| Formula | Symmetry | Theory | Result | measured |
|---|---|---|---|---|
| RbCu3O2 | C2/c | hybrid DFT (HSE06) | theoretical energy gap 2.77 eV | - |
| hetaerolite (ZnMn2O4) | - | r2SCAN+U | largest altermagnetic band splitting 0.29 eV; avg. altermagnetic splitting ΔE_avg 0.073 eV | - |
| LiNiSbO4 | Imma | DFT (r2SCAN) | ΔEf -1.65 eV per atom | - |
| NaHgF4 | I-4m2 | DFT (r2SCAN) | magnetic moment per atom 0.00 Bohr magnetons per atom | - |
| LiOsO2F2 | P-42_1m, tetragonal | DFT (r2SCAN) | atomic volume 10.7 Å3/atom | - |
| Mg4Ni2PtO8 | I4/mmm, tetragonal | r2SCAN+U | largest atom-resolved magnetic moment 1.66 Bohr magnetons; saturation magnetization 0.00 T; energy by which FM order is favored over the best competing order -114.6 meV per magnetic atom | - |
| NaGaO2 | R-3m, rhombohedral | DFT (r2SCAN) | crystallographic density Dx 5.08 g/cm^3; decomposition energy (negative if stable) 16 meV per atom; E_coh per atom 4.44 eV per atom | NaGaO2 (β-NaFeO2 type, Pna21): density = 3.91 g/cm³ |
| BiIrSe | Pca2_1, orthorhombic | r2SCAN+rVV10 | crystallographic density Dx 12.62 g/cm^3; decomposition energy (negative if stable) 13 meV per atom; E_coh per atom 4.60 eV per atom | BiIrSe (pyrite type, P213): density = 12.82 g/cm³ (298 K, ordered, X-ray density) |
| ordered Zr0.5Ti0.5Cl3 | C2, monoclinic | r2SCAN+rVV10 | magnetic moment per atom 0.00 Bohr magnetons per atom | - |
| KHgAs | P63/mmc | r2SCAN+rVV10 | magnetic moment per atom 0.00 Bohr magnetons per atom | - |
| Zr2As | P6_3/mmc, hexagonal | DFT (r2SCAN) | magnetic moment per atom 0.00 Bohr magnetons per atom | - |
| ScMoC2 | P6_3/mmc, hexagonal | DFT (r2SCAN) | atomic volume 11.1 Å3/atom | - |